Crystal; Space group; Case; Functional; Remark; Result
Nb (columbium); Im-3m; vacancy-mediated migration of silver, substitutional on the Nb site, paired with V_Nb; r2SCAN; not checked against measurements; "3D migration barrier 0.93 eV; E_saddle,max (solute hops) − E_min (solute–vacancy pair) 0.93 eV; vacancy–solute binding energy, positive for attraction 0.22 eV"
cubic yttrium sesquioxide; -; Ru_i diffusion, path: the lowest for long-range travel, charge +1; HSE06; "a change of spin could lower the barrier; not checked against measurements"; "diffusion barrier 2.46 eV; migration volume ΔVm = ∂Em/∂P 4.6 Å^3"